Computed values

NaSbF6 (space group Fm-3m) (+0.8% uniaxial strain along [110]) was studied in GGA-PBEsol, where its mean clamped-ion dielectric constant equals 1.750 and its direction-averaged n(0) equals 1.323.
AlCl3 (space group R-3c) was studied in PBE+D3(BJ), where its mean clamped-ion dielectric constant equals 3.679.
Zr2As3PS12 (space group Pm) was studied in GGA-PBE (remark: doubtful), where its mean clamped-ion dielectric constant equals 7.031 and its direction-averaged n(0) equals 2.652.
ZrS2 (space group Pca2_1) was studied in GGA-PBEsol (remark: doubtful), where its mean clamped-ion dielectric constant equals 13.47 and its direction-averaged n(0) equals 3.670. Measurements on ZrS2 (P-3m1) find an electronic permittivity of 9.23 (in the basal plane, infrared reflectivity) and a refractive index of 1.74 (at 589 nm, least principal value).